DFT-PBE gives a neutral zinc self-interstitial in 6H-ZnS (supercell size: 36 atoms, chemical potential limit: S-rich) a defect formation enthalpy ΔHf of 4.53 eV.
DFT-r2SCAN predicts that a neutral indium vacancy in cubic LiIn (space group Pm-3m, cubic) (supercell size: 32 atoms, chemical potential limit: In-rich) has a defect formation enthalpy ΔHf of 0.89 eV.
DFT-PBEsol predicts that rhombohedral CdNiO2 (space group R-3m, rhombohedral) has a largest atomic spin magnetic moment of 1.459 μB.
DFT-PBE gives cubic DyAl2 (space group Fd-3m, cubic) (remark: doubtful) an electronic DOS in a window of about ±0.4 eV centered on the Fermi energy of 1.608 states/eV per atom and a spin polarization P close to the Fermi level of -67.25 %.